| crystal | space group | system | method | remark | result | experimental value |
|---|---|---|---|---|---|---|
| NbW2CrP2 | P4mm | (110) surface, 6.8 Å film | PBE+rVV10L | doubtful | density of states within about 0.2 eV of the Fermi energy 0.626 states/eV per atom | - |
| Ta2W2Mo | Fmm2 | (010) surface, 9.1 Å film | PBEsol | doubtful | density of states within about 0.2 eV of the Fermi energy 0.714 states/eV per atom | - |
| TiSn2Se6 | R-3, No. 148 | isolated sheet, number of layers: 2 | PBE+D3(BJ) | doubtful: the cells may differ in a second way, such as a distortion that only some of them made, so their differences needn't come from the stated change | density of states within about 0.2 eV of the Fermi energy 0.251 states/eV per atom | - |
| Hf4PtCd | C2/m | (100) surface, 11.5 Å film | PBEsol | - | density of states within about 0.2 eV of the Fermi energy 1.198 states/eV per atom | - |
| rocksalt NbC | - | (001)-oriented surface, 11.1 Å thick film | PBEsol | - | density of states within about 0.2 eV of the Fermi energy 0.359 states/eV per atom | - |
| MnAu2 | I4/mmm, No. 139 | (001)-oriented surface, 13.0 Å thick film | PBE | - | density of states within about 0.2 eV of the Fermi energy 0.501 states/eV per atom; spin polarisation near the Fermi level -41.94 %; largest atomic spin magnetic moment 3.963 Bohr magnetons | - |
| Li2Mg | Cmcm | (100) surface, 12.2 Å film | r2SCAN+D3(BJ) | - | density of states within about 0.2 eV of the Fermi energy 0.585 states/eV per atom | - |
| epsilon-TaN | P-62m, No. 189 | (10-10)-oriented surface, 7.4 Å thick film | LDA | - | density of states within about 0.2 eV of the Fermi energy 0.378 states/eV per atom | - |
| h-TiAl2 | - | (010)-oriented surface, 6.0 Å thick film | RPBE | - | density of states within about 0.2 eV of the Fermi energy 0.415 states/eV per atom | - |
| beta-brass (CuZn) | Pm-3m, No. 221 | - | LDA | - | density of states within about 0.2 eV of the Fermi energy 0.253 states/eV per atom; mean Fermi velocity ⟨v_F⟩ 12.85 10⁵ m/s | - |
| AlNbN2 | R-3m, No. 166 | (11-20)-oriented surface, 4.3 Å thick film | PBE | - | density of states within about 0.2 eV of the Fermi energy 0.322 states/eV per atom | - |
| B2 FeRh | Pm-3m | - | PBE | - | density of states within about 0.2 eV of the Fermi energy 1.007 states/eV per atom; mean Fermi velocity ⟨v_F⟩ 3.118 10⁵ m/s; spin polarisation near the Fermi level -75.68 %; largest atomic spin magnetic moment 3.137 Bohr magnetons | ordered moment = 3.1 μB (ordered, for Fe, ferromagnetic phase, approximate) |
| 1T-TaS2 | P-3m1, No. 164 | isolated sheet, number of layers: 4 | PBE+D3(BJ) | - | density of states within about 0.2 eV of the Fermi energy 0.479 states/eV per atom | - |
| Sr2LaTaAs4 | C2/m, No. 12 | (100)-oriented surface, 7.1 Å thick film | revPBE | - | density of states within about 0.2 eV of the Fermi energy 0.555 states/eV per atom | - |
| AgAl3 | R-3m | (010) surface, 7.2 Å film | r2SCAN | - | density of states within about 0.2 eV of the Fermi energy 0.273 states/eV per atom | - |
| Ca2PtZn | Amm2, No. 38 | (010)-oriented surface, 4.2 Å thick film | PBEsol | - | density of states within about 0.2 eV of the Fermi energy 0.364 states/eV per atom | - |
| TaSe2 | P63/mmc | sheet, 2 layers | optB88-vdW | - | density of states within about 0.2 eV of the Fermi energy 0.828 states/eV per atom | - |
| HfTa2Ge6 | C222, No. 21 | - | PBEsol | - | density of states within about 0.2 eV of the Fermi energy 0.245 states/eV per atom | - |
| MgCuAs | P4/nmm, No. 129 | (001)-oriented surface, 12.5 Å thick film | rev-vdW-DF2 | - | density of states within about 0.2 eV of the Fermi energy 0.087 states/eV per atom | - |
| LuB2 | - | (11-20) surface slab, ca. 10 Å thick, outermost lutetium exchanged for scandium | PBEsol | - | density of states within about 0.2 eV of the Fermi energy 0.459 states/eV per atom | - |
| 1T-PtSSe | - | - | PBEsol | doubtful | density of states within about 0.2 eV of the Fermi energy 0.163 states/eV per atom | - |
| HfZrC2 | R-3m | - | r2SCAN | - | density of states within about 0.2 eV of the Fermi energy 0.128 states/eV per atom | - |
| L12 VPt3 | - | (111)-oriented surface, 4.5 Å thick film | PBEsol | - | density of states within about 0.2 eV of the Fermi energy 0.994 states/eV per atom; spin polarisation near the Fermi level 11.36 %; largest atomic spin magnetic moment 0.140 Bohr magnetons | - |
| TaNbCN | Imm2, No. 44 | (100)-oriented surface, 4.5 Å thick film | PBE | - | density of states within about 0.2 eV of the Fermi energy 0.750 states/eV per atom | - |